First-principles data

GaV2O5 (space group P-1) was studied in r2SCAN+U, where its volumetric swelling on lithium uptake equals 2.6 %, its average open-circuit voltage (OCV) for Li insertion equals 1.70 V, its energy above competing phases after full Li insertion equals 52 meV/atom, its lithium atoms accommodated per host formula unit equals 0.33 and its average binding energy per Li atom in the voids equals 1.70 eV.